Simulation summary

compound  space group  system  method  energy relative to the unstrained cell [meV/atom]  uniaxial stress, positive in tension [GPa]
Ge₄S₂SeTe  Pm, #6  +1% uniaxial strain along [100]  rev-vdW-DF2  0.186  0.212